Calculated properties

- CuAl2 (copper dialuminide) in Cmmm, no. 65, (0 1 0) surface plane, 5.8-Å-thick slab: DFT (PBEsol) density of states N(E) averaged over approximately EF ± 0.2 eV 0.363 states/eV per atom
- ZrTiSi2(1 0 0) slab in Pmn21, no. 31, 7.5-Å-thick slab: PW91 density of states N(E) averaged over approximately EF ± 0.2 eV 0.591 states/eV per atom
- AuSn2 in Fm-3m, (111) surface, 3.9 Å film: DFT (PBEsol) density of states N(E) averaged over approximately EF ± 0.2 eV 0.568 states/eV per atom
- PtPdGeSi in Pmc21, no. 26: DFT (PBE) density of states N(E) averaged over approximately EF ± 0.2 eV 0.282 states/eV per atom
- SrSnP in P4/nmm: DFT (PBEsol) density of states N(E) averaged over approximately EF ± 0.2 eV 0.266 states/eV per atom
- AuCuAl2(1 0 0) slab in P21/m, no. 11, 6.2-Å-thick slab: DFT (PBEsol) density of states N(E) averaged over approximately EF ± 0.2 eV 0.331 states/eV per atom
- B20 PtAl(0 0 1) slab, 9.8-Å-thick slab: DFT (r2SCAN) density of states N(E) averaged over approximately EF ± 0.2 eV 0.312 states/eV per atom
- alpha-tantalum hemicarbide(11-20) slab, 7.7-Å-thick slab: DFT (PBE) density of states N(E) averaged over approximately EF ± 0.2 eV 0.618 states/eV per atom
- MnTiSb2(11-20) slab in P-3m1, no. 164, 8.0-Å-thick slab: DFT-LDA density of states N(E) averaged over approximately EF ± 0.2 eV 0.804 states/eV per atom, degree of spin polarisation around EF 10.40 %, highest spin magnetic moment among all atomic sites 3.529 Bohr magnetons
- NiCu2(0 1 0) slab in Immm, no. 71, 3.5-Å-thick slab: DFT (r2SCAN) density of states N(E) averaged over approximately EF ± 0.2 eV 0.956 states/eV per atom
- TiRuGe, (001) thin film, ca. 12 Å thick, in the ordered crystal's own setting, outermost Ti sites occupied by W: rSCAN density of states N(E) averaged over approximately EF ± 0.2 eV 0.745 states/eV per atom
- hexagonal tantalum disilicide(0001) slab, 8.7-Å-thick slab: DFT (PBE) density of states N(E) averaged over approximately EF ± 0.2 eV 0.736 states/eV per atom
- FeSbAs(1 0 0) slab in Pmn21, no. 31, 6.0-Å-thick slab: DFT (PBEsol) (remark: doubtful) density of states N(E) averaged over approximately EF ± 0.2 eV 0.903 states/eV per atom
- PdNiGe(1 0 0) slab in P4/nmm, no. 129, 7.3-Å-thick slab: RPBE density of states N(E) averaged over approximately EF ± 0.2 eV 0.481 states/eV per atom
- TiAu4 in I4/m, (001) surface, 7.9 Å film: DFT (r2SCAN) density of states N(E) averaged over approximately EF ± 0.2 eV 0.575 states/eV per atom
- NiAl (nickel monoaluminide) in C2/m, no. 12, (1 0 0) surface plane, 5.3-Å-thick slab: vdW-DF-C09 density of states N(E) averaged over approximately EF ± 0.2 eV 0.705 states/eV per atom